Crystal & Symmetry & Case & Functional & Result \\
\hline
orthorhombic Ac$_3$Au$_{11}$ & Immm, #71 & - & r2SCAN+rVV10 & G 23 GPa; E 65 GPa \\
triclinic Ba$_4$N$_4$Zr & P-1, #2 & - & HSE06 hybrid DFT & ΔH$_f$ -0.83 eV per atom \\
tetragonal Pd$_2$Zr & I4/mmm, #139 & - & r2SCAN meta-GGA & ΔH$_f$ -0.79 eV per atom \\
MgNi2F6 & P-31m & - & r2SCAN meta-GGA & maximum magnetic moment on an individual atom 1.72 Bohr magnetons; magnetization 0.48 T; magnetic energy difference ΔE = E$_{other}$ − E$_{FM}$ (lowest-energy other order) 5 meV per magnetic atom \\
tetragonal Hf$_2$Sb$_3$Zn & P-4m2, #115 & (110)-oriented surface & r2SCAN meta-GGA & E$_{surf}$ 1.00 J m⁻² \\
tetragonal C$_2$TaU & I4$_1$/amd, #141 & (100)-oriented surface & r2SCAN+rVV10 & E$_{surf}$ 2.02 J m⁻² \\
tetragonal BaS$_3$ & P-42$_1$m, #113 & - & HSE06 hybrid DFT & bulk modulus calculated with the HSE06 hybrid functional 35 GPa; shear modulus (HSE06) 21 GPa; HSE06 Young's modulus 53 GPa \\
monoclinic BiC$_2$KO$_6$ & C2/c, #15 & (110)-oriented surface & r2SCAN meta-GGA & E$_{surf}$ 0.31 J m⁻² \\